First-principles data

With HSEsol, we obtain for Sc2Ni12P7 (P-6) an electronic DOS in a window of about ±0.4 eV centered on the Fermi energy of 0.346 states/eV per atom.